Computed values

[HSE06] an O vacancy near the interface of amorphous Al2O3 on amorphous InGa3Zn2O8, 0.7 Å into the amorphous Al2O3 from interface 1 (remark: one site in one model; one charge is only metastable; a lower structure may be missing; this method missed its lab check): (+2/+1) charge transition level above the a-InGa3Zn2O8 VBM = 4.56 eV, (+2/0) charge transition level above the a-InGa3Zn2O8 VBM = 3.95 eV